First-principles data

Calculations on In3Al3P2Sb4 (P3m1, trigonal) with MACE-MPA-0 (machine-learned potential) yield a Voigt–Reuss–Hill shear modulus of 23.35 GPa, a Hill Young's modulus E_H of 61.13 GPa, a C11 of 83.80 GPa, a C12 of 41.43 GPa, a C13 of 31.65 GPa and a C33 of 103.1 GPa.